DFT results

| compound | symmetry | case | functional | remark | result |
|---|---|---|---|---|---|
| Zr2CoNi3Ge3 | Amm2 | - | HSE06 | - | density of states within about 0.4 eV of the Fermi energy 0.426 states/eV per atom |
| Zn4SSe2Te | I-4 | - | SCAN | - | computed width of the largest electronic gap close to E_F 1.697 eV; computed highest occupied to lowest unoccupied eigenvalue gap 1.697 eV |
| FeIr2Pt | - | (100)-cut slab, slab thickness of about 8 Å | PBEsol | - | net spin moment 0.86 μB per atom |
| Ca2Zn2In | P4/mbm | Sn-on-In substitution, 1 out of 6 | r2SCAN+SOC | - | density of states within about 0.4 eV of the Fermi energy 0.549 states/eV per atom |
| TbNi2Si2 | I4/mmm | Cu-on-Si substitution, 1 out of 10 | PBEsol | - | substitution energy 2.09 eV |
| Lu2ZrO5 | - | (001)-cut slab, thickness: approx. 11 Å, indexing: ordered cell, substitution: Sc for outermost Lu | vdW-DF2 | - | electron affinity 2.09 eV |
| WFe2Ni(1 0 0) surface | I-4m2 | 5.4 Å thick | HSEsol | doubtful: it includes the strain energy of another functional's geometry | surface energy per unit area 2.79 J/m² |
| Ag9Zn2Al | P4/mmm | neutral Ag vacancy (site 1 of 4), 24 atoms per supercell | HSE06 | doubtful | density of states within about 0.4 eV of the Fermi energy 0.232 states/eV per atom |